PBEsol run on AgInZrTe₃ in P2₁/m, #11, (010) face, 4.1 Å film finished: E_vac − E_CBM = 4.39 eV